| Compound | System | Functional | Remark | Result |
|---|---|---|---|---|
| reaction Si3H8* → SiH3SiH2* + SiH3* on Ni-terminated δ-Ni2Si(100) (axes b < a < c) precovered with 13.4 Si per nm² | supercell area of 1.05 nm² | RPBE//rev-vdW-DF2 | the surface itself rearranges; the reactant is unbound in this method, so this means little | forward activation barrier from the adsorbed reactant 0.84 eV |
| reaction Ni(Me-amd)2* → Ni(Me-amd)* + Me-amd* on Al/Ni-terminated NiAl(110) precovered with 7.3 CH3 per nm² | 1.64 nm² cell, Me-amd: N,N'-dimethylacetamidinate | RPBE//rev-vdW-DF2 | the surface itself rearranges; a bond is so stretched that an adsorbate may be little more than its pieces; the layer rearranges into a higher form than its reference, and a lower one may exist; the reactant is unbound in this method, so this means little; the top lies below the separated reactants or products | forward activation barrier from the adsorbed reactant -0.19 eV |
| reaction Co(acac)2* → Co(CH3C(O)CHC(CH2)O)(acac)* + H* on Co/Si-terminated CoSi(100) precovered with 1.9 acac per nm² | 1.56 nm² cell, acac: acetylacetonate | rev-vdW-DF2 | this method missed its lab check on clean surfaces' barriers | forward activation barrier from the adsorbed reactant 1.20 eV |
| the reaction CF3C(O)CC(CF)O* → CC(O)CC(CF3)O* + F* on Al/Cu-terminated θ-CuAl2(101) | - | RPBE//rev-vdW-DF2 | - | forward activation barrier from the adsorbed reactant 0.20 eV |
| HCO* → CO* + H* on Ir(100) | - | r2SCAN+rVV10//rev-vdW-DF2 | the same calculation in rev-vdW-DF2 missed its lab check; the saddle is mainly another motion than the bond's breaking | forward activation barrier from the adsorbed reactant 0.84 eV |
| surface reaction Hf(NH2)Br_ads → HfBr_ads + NH2_ads at the Hf/N-terminated (100) surface of HfN | - | rev-vdW-DF2 | this method missed its lab check | forward activation barrier from the adsorbed reactant 1.56 eV |
| reaction Mo((CH3)3CN)2(N(CH3)2)2* → Mo(CH3C(CH2)(CH3)N)((CH3)3CN)(N(CH3)2)2* + H* on Si-terminated tetragonal MoSi2(112) precovered with 1.8 (CH3)3CN per nm² | supercell area of 1.65 nm² | r2SCAN+rVV10//rev-vdW-DF2 | the same calculation in rev-vdW-DF2 missed its lab check on clean surfaces' barriers; the surface itself rearranges | forward activation barrier from the adsorbed reactant 2.13 eV; ETS relative to the gas-phase reactant -0.03 eV |
| Al(CH3)3Cl* dissociation to Al(CH3)3* + Cl* on the (110) face of Al-terminated D0₂₃ (ZrAl3-type) ZrAl3 | - | optB88-vdW//rev-vdW-DF2 | the same calculation in rev-vdW-DF2 missed its lab check | forward activation barrier from the adsorbed reactant 0.53 eV |
| reaction Ru(chd)(CO)3* → Ru(chd)(CO)2* + CO* on Ru(10-15) | chd: 1,3-cyclohexadiene | r2SCAN+rVV10//rev-vdW-DF2 | the same calculation in rev-vdW-DF2 missed its lab check; the barrier may be far too high, as the path may not begin at the reactant's lowest pose; it probably has a faster way to split | forward activation barrier from the adsorbed reactant 0.39 eV |
| the reaction CH3CCH* → CH3CC* + H* on Co/Si-terminated CoSi2(110) | - | r2SCAN+rVV10//rev-vdW-DF2 | the same calculation in rev-vdW-DF2 missed its lab check | forward activation barrier from the adsorbed reactant 1.82 eV; ETS relative to the gas-phase reactant -1.05 eV |
| reaction Mo(CH2CHCH2)Cp(CO)2* → MoCp(CO)2* + CH2CHCH2* on Mo(110) precovered with 4.6 NH per nm² | supercell area of 1.75 nm² | r2SCAN+rVV10//rev-vdW-DF2 | the same calculation in rev-vdW-DF2 missed its lab check on clean surfaces' barriers; the barrier may be too high, as the path starts above the reactants' lowest state; the saddle has no imaginary mode on a rigid slab | forward activation barrier from the adsorbed reactant 0.54 eV; ETS relative to the gas-phase reactant -4.71 eV |
| reaction Al(CH3CH(CH2)CH3)3* → Al(CH3CH(CH2)CH3)2* + CH3CH(CH2)CH3* on Al-terminated RuAl(100) precovered with 1.2 dmbd per nm² | 1.61 nm² cell, dmbd: 2,3-dimethylbutadiene | RPBE//rev-vdW-DF2 | the reactant is unbound in this method, so this means little | forward activation barrier from the adsorbed reactant 1.80 eV |